First-principles data

crystal, case, method, remark, result
amorphous indium gallium zinc oxide with an atomic ratio of In:Ga:Zn = 5:1:3, "O atom (bonded to 3 In and 1 Zn; 2.96 Å from the defect) (the higher in coupling of 2 such) at an O vacancy holding one H (charge -1; as H on metal; the missing O was bonded to 1 Ga and 2 Zn; nearest metals In at 1.6 Å, In at 1.8 Å, Zn at 1.9 Å, Zn at 3.5 Å and In at 3.6 Å)", HSE06 on r²SCAN geometries, "such values missed their lab check; a learned potential made the glass; it may ionize in a larger cell; metals trap two of the electrons, and in HSE06 such forms are almost never as stable as charge +1", quadrupole coupling C_Q of ¹⁷O 2.94 MHz
melt-quenched amorphous InGaZnO4 (quench rate 3 K/ps), "O atom (bonded to 2 In and 2 Zn; 3.17 Å from the defect) at interstitial H (charge +1; as a hydroxyl; nearest metals Zn at 2.4 Å, Zn at 2.4 Å, In at 2.6 Å, Zn at 2.7 Å and In at 2.9 Å)", r2SCAN, such values missed their lab check; a learned potential made the glass, quadrupole coupling C_Q of ¹⁷O 2.92 MHz; field-gradient asymmetry η 0.12